Computed values

Task: estimate the RPBE at r2SCAN's lattice result for an As–B defect pair (As_N–B_Ga) in hexagonal GaN (charge 0, Cs symmetry).
Answer: mean distance from B to 3 N neighbours (for the defect's B) 1.623 Å

Task: estimate the HSE06 at r2SCAN's lattice result for B on Al's site next to a vacancy of N in wurtzite AlN (P63mc) (charge +2, Cs symmetry).
Answer: mean distance from B to 3 N neighbours (for the defect's B) 1.526 Å